Computed values

formula  space group  case  method  remark  calculated E_g [eV]
ordered WS₁.₂₅Te₀.₇₅  Pm, monoclinic  at p = 2 GPa  HSE06@PBE  doubtful: the step to a band edge, which was taken from another method's bands, may not hold here  0.8